We ran DFT (PBEsol) on the band of the wag of AsH2 bonded to Ge (one mode per cell) at the reacting site after the step AsH3(g) → AsH2* + H* (at neighbouring atoms of two dimers in one row (bare Ge and bare Ge)) on bare Si(001) slab with the (2×1) reconstruction (2.4 nm² cell) (remark: the product may have lower forms) and found that its harmonic wavenumber is 559 cm-1.

We ran rev-vdW-DF2 on the band of the antisymmetric deformation of CH3 bonded to N (mixed with the antisymmetric deformation of CH3 bonded to C; 5 modes per cell) at the reacting site before the step O-H* + O-Hf(NEtMe)3* → (O)2Hf(NEtMe)2* + HNEtMe (earlier: Hf(NEtMe)4 binds at O-H and loses NEtMe as HNEtMe) on a-SiO$_{2}$ (4.1 OH/nm²) (1.5 nm² cell) (remark: such values missed their lab check in r2SCAN+rVV10; one small patch, and a learned potential made the glass) and found that its intensity-weighted average harmonic wavenumber is 1451 cm-1.